Computed values

When a vacuum-separated ZrO2 (001) slab containing 6 cation planes and constructed from the non-centrosymmetric orthorhombic structure (space group Pca2_1) (polar axis [001], (1×2) surface cell of 53 Å² with 3 × (OH⁻ adsorbed on the P+ surface, H⁺ on the P− surface)) is calculated with one-shot HSE06 on r2SCAN+rVV10 orbitals and geometries (remark: not checked against measurements; includes the effect of the field from its faces' net charge), the slab energy in excess of the bulk crystal and free H2O at 0 K, divided by the total area of both surfaces is 0.746 J m⁻² and the relative energy (references: bulk monoclinic P21/c and free H2O, 0 K) is 269.6 meV per cation. We ran PBEsol on r2SCAN+rVV10 geometries on a free-standing (001) film of 6 cation layers cut from polar orthorhombic (Pca21) HfO2 (polar axis c, with 1 × (O replaced by 2 Cl) on each face per 26 Å² cell, faces named by its polarization as cut) (remark: not checked against measurements; the film left that phase as it relaxed, and what it became depends on the search) and found that its surface excess energy per unit area, averaged over the top and bottom surfaces and referenced to the crystal and free HCl and H2O at 0 K is 1.079 J m⁻², its ΔE vs. bulk m-phase (P21/c) and free HCl and H2O at 0 K is 354.1 meV per cation and its E_vac at the face with positive polarisation charge referenced to E_vac at the face with negative polarisation charge is -0.09 eV. When a vacuum-separated Hf0.5Zr0.5O2 (111) slab containing 5 cation planes and constructed from the non-centrosymmetric orthorhombic structure (space group Pca2_1) (polar axis along c, alternating Hf and Zr planes, 5 H2O adsorbed per 45 Å² surface cell on each side) is calculated with PBEsol on r2SCAN+rVV10 geometries (remark: not checked against measurements; includes the effect of the field from its faces' net charge), the slab energy in excess of the bulk crystal and free H2O at 0 K, divided by the total area of both surfaces is -0.517 J m⁻² and the relative energy (references: bulk monoclinic P21/c and free H2O, 0 K) is -91.3 meV per cation.